r²SCAN+rVV10 gives tricarbonyl(trimethylenemethane)ruthenium adsorbed on a full inhibitor layer of methanesulfonic acid (bound by MeSO3H → CH3SO3* + ½ H2; 5.7 per nm²) on clean Ru(0001) surface (1.57 nm² supercell) (remark: not checked against measurements) a molecular E<sub>ads</sub>, negative for exothermic adsorption of -0.41 eV.
r²SCAN on r²SCAN+rVV10 geometries gives a surface Si atom (bonded to O and 3 Si; 1.7 Å below the surface's top heavy atom; one of 9 alike) of OH/Si(111) (1 ML, atop) (remark: an idealized termination) a ground-state partial charge on Si from Bader analysis of 0.81 e and a Q<sub>Bader</sub> of Si (final state, incl. core-hole charge) of -0.33 e.
ωB97M-V//r²SCAN+rVV10 gives the etch step *HfF5 + *O + HF(g) + HF(g) → *HfF5-F + *O-H + HF(g) (HF splitting its H-F bond over HfF5 and O, with a second HF as the proton's relay) on F-covered amorphous HfO<sub>2</sub> (6.7 F atoms/nm²) (at a site where one Hf atom starts bonded to F at 1.89, F at 2.06, F at 2.09, F at 2.15, F at 2.16, O at 1.96 Å, 1.19 nm² cell) (remark: not checked against measurements; a better way to the gas may need less; one patch of a glass that a learned potential made; one site of one small amorphous model; the barrier may be largely the molecule's release from another site; the surface is metastable, as it has a lower form) an overall energy barrier, desorption included (largest energy rise from any state to any later state) of 0.93 eV.
one-shot HSE06 on r²SCAN+rVV10 orbitals and geometries gives an unsupported 7-cation-layer ZrO<sub>2</sub> (112) slab cleaved from the tetragonal P42/nmc phase (clean slab, indexed to a 3.6 × 3.6 × 5.2 Å bulk cell) (remark: this method missed its lab check; the k-mesh can miss a band edge) an E<sub>vac</sub> − E<sub>VBM</sub>(bulk) averaged over both surfaces of 7.89 eV.
r²SCAN+rVV10 predicts that the reaction MoCl5 → MoCl4* + Cl* at a full inhibitor layer of p-toluidine (bound by toluidine → C7H8N* + ½ H2; 2.0 per nm²), less one molecule per cell, on clean Mo(110) surface (1.54 nm² supercell) (remark: not checked against measurements; other bonds change too) has an energy change of reaction from isolated reactants to adsorbed products of -7.66 eV.
DD-RSH-CAM gives B on Si's site in Si2CN4 (Aea2) a shortest B–N separation, defect charge +1 of 1.50 Å, a distance of the B atom from the lattice site, charge +1 of 0.10 Å, a shortest B–N separation, defect charge 0 of 1.48 Å, a distance of the B atom from the lattice site, charge 0 of 0.69 Å, a shortest B–N separation, defect charge -1 of 1.57 Å and a distance of the B atom from the lattice site, charge -1 of 0.06 Å.
HISS gives V_C near the interface of SiO<sub>2</sub> on the polar faces of 4H-SiC (Si-coordinated site (CN = 4) in 4H-SiC, d = 6.4 Å from interface 1, (0001) Si face in contact with SiO<sub>2</sub>) (remark: one site in one model; shallow levels aren't counted) a stable charge state at the VBM of 4H-SiC of 2 e and an equilibrium defect charge with E<sub>F</sub> aligned to the bottom of the conduction band of 4H-SiC of -2 e.
transition-state theory on r²SCAN+rVV10 predicts that the reaction [C2H3O2]* + RuCpEt(CO)2 → [C2H3O2]Ru(C5H5)Et(CO)* + CO (RuCpEt(CO)2 = dicarbonyl(cyclopentadienyl)(ethyl)ruthenium) at a full inhibitor layer of acetic acid (bound by AcOH + OH* → C2H3O2* + H2O; 0.7 per nm²) on SiOCH, modeled as methylated amorphous SiO<sub>2</sub> with 2.8 Si-CH<sub>3</sub> and 1.4 OH per nm² (1.45 nm² periodic slab, gas held at 10 Pa) (remark: not checked against measurements; an unconfirmed saddle; one patch of a glass that a learned potential made; the slab may have a lower form; with estimated vibrations) has a log10 of the prefactor of the reaction from the adsorbed state in s⁻¹ at 250 °C of 12.4 and a log10 of the rate constant from the adsorbed state in s⁻¹ at 250 °C of -11.7.
vdW-DF2 gives ZrCp(NMe2)3 adsorbed on bare W(110) (molecular adsorbate, areal density 0.88 nm⁻²) (remark: the same calculation in r2SCAN+rVV10 missed its lab check) an adsorption energy, negative when adsorption is favourable of -1.55 eV.
r²SCAN ΔSCF on HSE06 geometries predicts that a Si atom (bonded to 4 O at 1.57 to 1.81 Å; 0.0 Å from the defect's centre; 4.0 Å into the amorphous SiO2 from the interface) at a Si dangling bond (backed by three O) (charge +1; 4.0 Å into the amorphous SiO2 from the interface) in a stack of SiO<sub>2</sub>/Si<sub>0.75</sub>Ge<sub>0.25</sub>(110) strained to Si (remark: atoms' shifts narrowly missed their lab check; one small model of the interface; atoms move off their sites; a final state kept from drawing electrons into an empty level; the frozen core made Si's shifts 12% too large in test molecules) has a Si 2p core-level shift (CLS) referenced to the same atom in the defect-free cell of 2.08 eV.
HSE06 ΔSCF on r²SCAN geometries predicts that an O atom (of a hydroxyl; neighbours In at 2.13 Å (which has 4 O), In at 2.25 Å (6 O), In at 2.40 Å (6 O); H at 0.978 Å; 0.98 Å from the defect) at an O vacancy holding two H (charge +2; as one H on metal and a hydroxyl; the missing O was bonded to 2 In and 2 Zn; nearest metals In at 1.9 Å, In at 2.1 Å, Zn at 2.4 Å, Zn at 3.1 Å and Ga at 3.6 Å) in amorphous InGaZnO4 of low density (5.53 g/cm³) (remark: a learned potential made the glass; without the cell's charged background, about 0.2 eV higher per unit of positive charge) has an O 1s core-level shift (CLS) from the mean O binding energy in the pristine film of 1.78 eV.
scalar-relativistic r²SCAN gives the C–Te pair (neutral atoms, isolated) (pair potential normalized to the Coulomb repulsion of the bare nuclei, lowest electronic state obtained) (remark: not checked against measurements) an interatomic screening function at 0.45 Å separation of 0.0910, an interatomic screening function at 0.5 Å separation of 0.0756, an interatomic screening function at 0.6 Å separation of 0.0519, an interatomic screening function at 0.7 Å separation of 0.0361, an interatomic screening function at 0.8 Å separation of 0.0257 and an interatomic screening function at 0.9 Å separation of 0.0187.